DFT results

formula & space group & case & theory & result \\
\hline
Co(CO3)F & C2/c & - & r2SCAN+U+rVV10 & density 3.67 g/cm³; energy above competing phases 172 meV/atom \\
CMoTa & P4/nmm, #129 & non-spin-polarized & r²SCAN & formation energy -0.5 eV/atom \\
In$_2$Sb$_4$SnZn & P$\bar{4}$2c, #112 & - & r2SCAN+rVV10 & formation energy -0.1 eV/atom \\
Al$_2$FeNiS$_5$ & P6$_3$/mmc, #194 & - & r2SCAN+rVV10 & density 3.17 g/cm³; energy above competing phases 136 meV/atom; cohesive energy 4.43 eV/atom; states at Fermi level 0.27 per eV per atom \\
O$_5$Ru$_2$ & Pbam, #55 & - & r²SCAN & magnetic moment 0.0 μB/atom \\
Zn2MnSnO6 & P1 & - & r2SCAN+U+rVV10 & formation energy -1.8 eV/atom \\
Ag$_2$Au$_4$Ra & P$\bar{1}$, #2 & - & r²SCAN & formation energy -0.3 eV/atom \\
F$_5$Fe$_2$KO & P4/mmm, #123 & - & r2SCAN+U & gain of the lowest order found, collinear or not, over the try's own 0.0 meV per magnetic atom; gain of a non-collinear order with the crystal held 0.0 meV per magnetic atom; gain of a non-collinear order over the lowest collinear one 0.0 meV per magnetic atom; gain of a non-coplanar order over the lowest flat or collinear one 0.0 meV per magnetic atom; lead of the lowest order, collinear or not, over parallel spins 210 meV per magnetic atom; magnetisation with spins free to turn 0.00 T \\
CuMgSiO4 & P42/m & - & r2SCAN+U & density 3.46 g/cm³ \\
Al$_2$FeRh & Fm$\bar{3}$m, #225 & non-spin-polarized & r²SCAN & formation energy -0.6 eV/atom \\
CuFeGaGeO$_6$ & Cm, #8 & - & r2SCAN+U+rVV10 & formation energy -1.6 eV/atom \\
Ir$_3$TiW$_4$ & P$\bar{6}$m2, #187 & - & r²SCAN & formation energy -0.1 eV/atom \\
Ni2TiO4 & Fd-3m & (100) surface & r2SCAN+U & ionization potential 6.9 eV \\
BBe$_3$CLiO$_7$ & P1, #1 & - & r²SCAN & formation energy -2.4 eV/atom \\
Mg$_3$NiSb & Pnma, #62 & - & r2SCAN+rVV10 & formation energy -0.1 eV/atom \\
FeMn$_2$NaO$_4$ & Pmn2$_1$, #31 & - & r2SCAN+U & density 3.93 g/cm³; energy above competing phases 2 meV/atom \\